1. IrPt3Pb4 (#11): r²SCAN rigidity modulus 40 GPa, Young modulus 107 GPa